- rhombohedral Ga4In3AlAs8 (No. 160): MACE-MPA-0 (machine-learned potential) shear modulus (Hill average) 24.65 GPa, Young's modulus (Hill average) 64.57 GPa, elastic constant C11 96.89 GPa, elastic constant C12 39.17 GPa, elastic constant C13 31.75 GPa, elastic constant C33 110.7 GPa
- wolframite nickel tungstate(001) surface, 5.0 Å thick film: GGA-PBE surface energy 0.82 J/m²
- hexagonal ordered Ta0.5Nb0.5P (No. 187), Ta-site Mo, sublattice concentration 1/9: GGA-PBE density of states within about 0.4 eV of the Fermi level 0.228 states/eV per atom
- rhombohedral ordered Sn0.25Ge0.75 (No. 160): PET-OMat-S (machine-learned potential) volume 27.1 Å³ per atom
- orthorhombic Sn4Cu (No. 68): GGA-PBEsol volume 23.2 Å³ per atom
- HfZrO4 (Pmmn), (010) surface, 5.4 Å film: CHGNet 0.3.0 (machine-learned potential) surface energy 1.34 J/m²
- Sc6Se3Te2S4, sheet: GGA-PBEsol formation energy -1.61 eV per atom
- rhombohedral ordered Cd0.5Zn0.5Se(11-20) surface (No. 160), 12.6 Å thick film: HSE06@PBE electron affinity 4.19 eV
- tetragonal stannous fluoride(001) surface, 8.2 Å thick film: HSE06@PBE theoretical band gap 4.55 eV
- rhombohedral CrLiSSe (No. 160), neutral S vacancy defect, calculated in a cell of 28 atoms: RPBE net spin moment of the cell 23 μB, largest spin moment on one atom 3.403 μB
- rhombohedral GaInAsBi(11-20) surface (No. 160), 4.5 Å thick film: GGA-PBE mean distance to the nearest neighbour 2.577 Å, distance between the film's outermost nuclei 3.064 Å, shortest distance between two atoms 2.464 Å
- orthorhombic WTaCN (No. 25): PET-OMAD-S (machine-learned potential) formation energy -0.75 eV per atom
- tetragonal AlCu2BSe4 (No. 82): MS2 (remark: doubtful: it includes the strain energy of another functional's geometry) formation energy -0.36 eV per atom
- rhombohedral HfTiCN (No. 160), neutral Ti vacancy defect, calculated in a cell of 28 atoms: LAK density of states within about 0.4 eV of the Fermi level 0.185 states/eV per atom
- rhombohedral SnGeSTe(11-20) surface (No. 160), 6.2 Å thick film: HSE theoretical smallest direct gap 0.789 eV
- LiAlH4 (P-43m), (110) surface, 11.3 Å film: HSE ionization potential 7.92 eV
- L11 PtCu (R-3m), (11-20) surface, 6.8 Å film: GGA-PBEsol density of states within about 0.2 eV of the Fermi level 0.680 states/eV per atom
- monoclinic Cu5Ni2 (No. 12): r2SCAN+rVV10 density of states within about 0.2 eV of the Fermi level 0.494 states/eV per atom
- Al2AsSb (R3m), Ge substituting for Sb, 1 in 7: rSCAN (remark: doubtful: it includes the strain energy of another functional's geometry) substitution energy 0.88 eV
- rhombohedral GaScMgO4 (No. 160): GGA-PBE elastic constant C33 226.9 GPa, elastic constant C44 74.18 GPa, Poisson's ratio (Hill average) 0.311, longitudinal speed of sound in a polycrystal 7.695 km/s, transverse speed of sound in a polycrystal 4.029 km/s, elastic Debye temperature 592.6 K
- trigonal ordered In0.25Ga0.75Te (No. 156), In-site Cd, sublattice concentration 1/4: PBE+D3(BJ) lattice constant a 4.128 Å, lattice constant c 16.69 Å, mean distance from the doped site to its 4 nearest neighbours 2.741 Å, change in volume per atom -1.037 %
- monoclinic Cu2Au3Pd2Si3 (No. 10): LAK (remark: doubtful: it includes the strain energy of another functional's geometry) formation energy 0.00 eV per atom
- trigonal MoNbCN (No. 156), Nb-site Sb, sublattice concentration 1/9: GGA-PBE density of states within about 0.4 eV of the Fermi level 0.349 states/eV per atom
- triclinic AlGaIn4As6 (No. 1), neutral In vacancy defect (site 1 of 4), calculated in a cell of 36 atoms: LDA mean outward shift of the defect site's first shell of neighbours -0.409 Å, largest shift of a host atom 0.462 Å
- zinc oxide, (10-10) film, around 8 angstroms thick, outermost oxygen swapped out for tellurium: PBE+D4 (remark: doubtful) density of states within about 0.2 eV of the Fermi level 0.160 states/eV per atom
- Sn2S3Se (Imm2), neutral S-on-Se antisite, 24-atom cell: PBEsol+D3(BJ) theoretical widest gap near the Fermi level 0.636 eV, theoretical gap between filled and empty levels 0.636 eV
- orthorhombic indium(I) chloride(001) surface (No. 63), 13.4 Å thick film: r²SCAN ionization potential 5.16 eV
- Sb3GaSe3STe2, sheet: LDA (remark: doubtful: it includes the strain energy of another functional's geometry) energy of mixing from Sb3GaSe4Te2 and Sb3GaS4Te2 as such sheets -6.529 meV/atom
- rhombohedral BeK4PAs(11-20) surface (No. 160), 11.3 Å thick film: HSE theoretical smallest direct gap 1.095 eV
- NbMnP (Pnma), (010) surface, 5.4 Å film: GGA-PBE mean distance to the nearest neighbour 2.413 Å, distance between the film's outermost nuclei 3.738 Å, shortest distance between two atoms 2.360 Å
- monoclinic Pb2SnSiO8 (No. 3): GGA-PBEsol volume 11.7 Å³ per atom
- monoclinic ZrHf3C2Si2 (No. 6): r²SCAN formation energy -0.45 eV per atom